With MACE-MPA-0 (machine-learned potential), we obtain for a neutral Sc antisite on the Ba site in Ba₂ScTaO₆ [P4/mmm, #123] (30 atoms per supercell, pure elements as reference) an E_form of -0.08 eV.
With PBE, we obtain for a neutral Zn vacancy (site 1 of 4) in MgZn4O5 [R3m] (30-atom cell, from the pure elements) an E_form of 5.31 eV.
Calculations on a neutral Sb self-interstitial in LiSbTe₂ [P3̄m1, #164] (36 atoms per supercell, pure elements as reference) with LDA (remark: doubtful: it includes the strain energy of another functional's geometry) yield an E_form of 1.91 eV.
Calculations on a neutral Se monovacancy (next to 3 Ti) in TiSnS₂Se₂ [P3m1, #156] (24 atoms per supercell, pure elements as reference) with LDA (remark: doubtful: it includes the strain energy of another functional's geometry) yield an E_form of 1.99 eV.
With PBE, we obtain for a neutral P antisite on the Al site in GaAlP₂ [P4̄m2, #115] (32 atoms per supercell, pure elements as reference) (remark: doubtful: it includes the strain energy of another functional's geometry) an E_form of 3.20 eV.
Calculations on a neutral S antisite on the Ga site in InGaS₂ [P3̄m1, #164] (+0.75% biaxial (0001) strain, 32-atom supercell, elemental reference states) with PBE+D4 (remark: doubtful: it includes the strain energy of another functional's geometry) yield an E_form of 2.34 eV.
Calculations on a neutral Hg self-interstitial in Cs₂HgGeCl₆ [Amm2, #38] (30 atoms per supercell, pure elements as reference) with SevenNet-l3i5 (machine-learned potential) yield an E_form of 1.18 eV.
With PBE, we obtain for a neutral O monovacancy (next to 1 Nb and 1 Ti) in Sr₂TiNbO₆ [P4/mmm, #123] (30 atoms per supercell, pure elements as reference) (remark: doubtful: it includes the strain energy of another functional's geometry) an E_form of 6.14 eV.
With PBEsol, we obtain for a neutral Mg antisite on the Si site in CaMgSi (calcium magnesium silicide) [Pnma, #62] (24 atoms per supercell, pure elements as reference) an E_form of 2.22 eV.
Calculations on a neutral Cs monovacancy in CsOs₂O₆ [I4₁/amd, #141] (36 atoms per supercell, pure elements as reference) with r2SCAN yield an E_form of 4.10 eV.
With PET-OMat-S (machine-learned potential), we obtain for a neutral N self-interstitial in In₃AlN₄ [P3m1, #156] (32 atoms per supercell, pure elements as reference) an E_form of 2.37 eV.
Calculations on a neutral Al monovacancy (next to 1 As and 3 Sb) in Al₂AsSb [P3m1, #156] (36 atoms per supercell, pure elements as reference) with PBE (remark: doubtful) yield an E_form of 2.05 eV.